formula	theory	remark	W<sub>sep</sub> [J/m^2]	W<sub>adh</sub> (upper limit 2 × metal surface energy) [J/m^2]
Zn (0001) on HfSiO<sub>4</sub> (101)	r2SCAN+rVV10	this method failed a lab check: a work of adhesion's change between two substrates	0.880	0.875